Simulation summary

GGA-PBEsol predicts that a (100) thin film of AlZnZr₂ (thickness ≈ 11 Å, indexed as {110} in the underlying tetragonal cell, Tl substituted for the outermost Al) has a density of states within about 0.2 eV of the Fermi level of 0.928 states/eV per atom. PET-OMat-S (machine-learned potential) predicts that the point defect Zn_In in Au₂InSb (space group Pm) (substituted fraction x = 1/8) has a substitution energy of 0.29 eV. HSE predicts that a (10-10)-oriented wurtzite lithium bromide surface (10.7 Å slab) has an ionization energy of 7.88 eV. HISS predicts that a (100) thin film of PtSeSn (~9 Å thick, outermost Sn replaced by Ge) has an electron affinity of 4.64 eV. r²SCAN predicts that O substituting for N (next to 2 Al, 3 In and 1 Sc) in Sc2In3AlN6 (space group P2/m) (1 in 12) has a substitution energy of -1.92 eV. vdW-DF2 gives a (1 1 0)-oriented C₃NbTaV surface (space group I4mm) (4.4 Å slab) (remark: doubtful: it includes the strain energy of another functional's geometry) a surface energy of 1.23 J/m2. r²SCAN+SOC predicts that a (1 1 0)-oriented Mo₃V surface (space group Fm-3m) (6.5 Å slab) (remark: doubtful) has a density of states within about 0.2 eV of the Fermi level of 1.109 states/eV per atom. rev-vdW-DF2 gives the point defect v_Au⁰ in AuLiP₂ (space group Cc) (32-atom cell, μ_i = μ_i(pure element)) (remark: doubtful: it includes the strain energy of another functional's geometry) a formation energy of 1.35 eV.